Crystal, Space group, Functional, Result
Pr2Pt3Si5, Ibam, r2SCAN, ρph(300 K) along the best-conducting direction (r2SCAN) 27.77 uOhm cm
Ag2CaZn3, P6/mmm, r2SCAN, "ρph(300 K) along the best-conducting direction (r2SCAN) 9.19 uOhm cm; resistivity anisotropy ρ_max/ρ_min (r2SCAN) 1.69; electrical resistivity due to phonon scattering at 77 K, calculated with Ziman's formula and the r2SCAN functional 2.53 uOhm cm; r2SCAN phonon-limited TCR at room temperature 0.347 % per K; Drude relaxation time at room temperature 8.5 fs; Drude plasma frequency calculated with r2SCAN 6.76 eV"
Sr3In4Pb, Cmcm, r2SCAN, ρph(300 K) along the best-conducting direction (r2SCAN) 44.97 uOhm cm
BeN2Ti4, Cmcm, r2SCAN, ρph(300 K) along the best-conducting direction (r2SCAN) 21.64 uOhm cm